Computed values

crystal, space group, theory, ΔH_mix relative to InP (F-43m) and GaP (F-43m) [meV atom⁻¹]
CuAu-ordered In0.5Ga0.5P, "P-4m2, tetragonal", DFT-PBEsol, 23.79
luzonite-type In0.25Ga0.75P, -, DFT-PBE, 21.50